DFT results

According to r²SCAN, RhPdSn6 (C2/m) has an interband part of Im ε(ω) at a photon energy of 0.5 eV of 95, an interband part of Im ε(ω) at a photon energy of 0.75 eV of 80, an interband part of Im ε(ω) at a photon energy of 1 eV of 73, an interband part of Im ε(ω) at a photon energy of 1.25 eV of 51, an interband part of Im ε(ω) at a photon energy of 1.5 eV of 32 and an interband part of Im ε(ω) at a photon energy of 2 eV of 25.

At the r²SCAN+rVV10 level, monoclinic TlAgGeSe3 (P2_1/m) shows a volume per atom of 26 Å³/atom.